DFT results

Task: estimate the vdW-DF2 result for HfTiCu3 (P2_1/m, monoclinic) (superlattice with 2/2 periodicity).
Answer: average DOS within approximately ±0.4 eV of the Fermi level 0.526 states/eV per atom, spin polarisation near the Fermi level 0.78 % and maximum site-projected spin moment 0.281 μ_B

Task: estimate the r2SCAN result for La2NiPtCu4 (Pc) (2 + 2 superlattice).
Answer: average DOS within approximately ±0.4 eV of the Fermi level 0.490 states/eV per atom

Task: estimate the PBEsol result for TiVB2 (C2/m, monoclinic) (superlattice with 2/2 periodicity).
Answer: average DOS within approximately ±0.4 eV of the Fermi level 0.467 states/eV per atom

Task: estimate the r²SCAN+rVV10 result for TiCr2 (Fd-3m, cubic).
Answer: average DOS within approximately ±0.4 eV of the Fermi level 0.575 states/eV per atom

Task: estimate the rMS-RPBEl result for RhPtAg (P2/c) (2 + 2 superlattice).
Answer: average DOS within approximately ±0.4 eV of the Fermi level 1.137 states/eV per atom

Q: What does MVS give for Ti4Ag (I4/mmm, tetragonal)?
A: The average DOS within approximately ±0.4 eV of the Fermi level is 1.031 states/eV per atom.

Q: What does TASK give for Ta2Pd (P4/nmm, tetragonal)?
A: The average DOS within approximately ±0.4 eV of the Fermi level is 0.718 states/eV per atom.

Q: What does SCAN give for MnNbCo4 (F-43m, cubic) (superlattice with 1/1 periodicity)?
A: The average DOS within approximately ±0.4 eV of the Fermi level is 0.845 states/eV per atom, the spin polarisation near the Fermi level is -44.60 % and the maximum site-projected spin moment is 3.662 μ_B.

Q: What does TASK give for C49-titanium disilicide?
A: The average DOS within approximately ±0.4 eV of the Fermi level is 0.241 states/eV per atom.

Q: What does r2SCAN give for Cu2AgIn (Pmmn, orthorhombic)?
A: The average DOS within approximately ±0.4 eV of the Fermi level is 0.268 states/eV per atom.

Task: estimate the optB88-vdW result for YbPtSb (F-43m).
Answer: average DOS within approximately ±0.4 eV of the Fermi level 0.680 states/eV per atom

Task: estimate the HSE06 result for AgIn2 (P63/mmc).
Answer: average DOS within approximately ±0.4 eV of the Fermi level 0.287 states/eV per atom

Q: What does PBEsol give for Ba2NiPtRu2Ge4 (P-4m2, tetragonal) (superlattice with 2/2 periodicity)?
A: The average DOS within approximately ±0.4 eV of the Fermi level is 0.422 states/eV per atom.

Task: estimate the HSE06 result for Ti3Hf (P6_3/mmc, hexagonal).
Answer: average DOS within approximately ±0.4 eV of the Fermi level 0.675 states/eV per atom

Q: What does LAK give for ScSe2 (P4/nmm, tetragonal)?
A: The average DOS within approximately ±0.4 eV of the Fermi level is 0.170 states/eV per atom.

Q: What does PBEsol give for Nb2Co2SiGe (P2_1/m, monoclinic) (superlattice with 2/2 periodicity)?
A: The average DOS within approximately ±0.4 eV of the Fermi level is 0.577 states/eV per atom.